At the BEEF-vdW level, monoclinic Ta$_{2}$W$_{3}$S$_{8}$Se$_{2}$ (Cm) shows a density of states within about 0.4 eV of the Fermi level of 0.248 states/eV per atom.
According to DFT-r2SCAN, trigonal HfV$_{8}$Mo$_{3}$ (P3m1) has a density of states within about 0.4 eV of the Fermi level of 0.743 states/eV per atom.
At the MACE-MPA-0 (machine-learned potential) level, orthorhombic Au$_{3}$Sb$_{2}$(010) (Pbam) (4.2 Å film) shows a surface energy of 0.16 J/m².
At the DFT-PBEsol level, rhombohedral LaYNi$_{7}$ (R3m) shows a net magnetic moment of 0.12 μB per atom.
According to DFT-PBEsol, a Bi dopant on an Al site in Nb<sub>2</sub>AlC MAX phase (#194) (1 in 8) has a substitution energy of 1.29 eV.
According to DFT-r2SCAN, NaMg2AlS4 (I-42m) has a formation energy of -1.54 eV per atom.
According to optB88-vdW, triclinic Fe$_{8}$NiGa$_{3}$ (P1) (close pair) (remark: doubtful: it includes the strain energy of another functional's geometry) has an interaction energy of the pair (negative for attraction) of 0.154 eV.
According to DFT-r2SCAN, monoclinic KH$_{3}$Cu$_{2}$P$_{2}$O$_{8}$F$_{2}$ (C2/m) has a calculated widest gap near the Fermi level of 2.553 eV and a calculated gap between filled and empty levels of 1.165 eV.
At the DFT-r2SCAN level, an arsenic atom occupying an iron lattice site (As$_\text{Fe}$) (next to 4 Fe and 4 Ga) in D03 Fe$_{3}$Ga (1 in 24) shows a lattice constant a of 5.824 Å, a mean distance from the doped site to its 8 nearest neighbours of 2.598 Å and a change in volume per atom of 1.520 %.
According to DFT-HSE06, a tin atom occupying a gallium lattice site (Sn$_\text{Ga}$) in rhombohedral GaAl$_{5}$Sb$_{6}$ (R3) (1 in 4) has a calculated widest gap near the Fermi level of 1.071 eV and a calculated gap between filled and empty levels of 0.000 eV.
According to DFT (LDA), monoclinic MgZnGa(100) (C2/m) (11.3 Å film) has a work function of 3.89 eV.
According to vdW-DF3-opt2, a sheet of trigonal TiP$_{2}$O$_{6}$F$_{2}$ (P$\bar{3}$) (1 layer) has an electron affinity of 5.47 eV.